LiNi2Al8 (space group P21/c) / r²SCAN / magnetization M 0.00 μB per atom
CdHIS (space group P6₃mc, No. 186) / r2SCAN+rVV10 / magnetization M 0.00 μB per atom
spinel CdCr2O4 (space group Fd-3m) / r²SCAN / magnetization M 0.00 μB per atom
TiNbGa (space group P63/mmc) / r²SCAN / magnetization M 0.00 μB per atom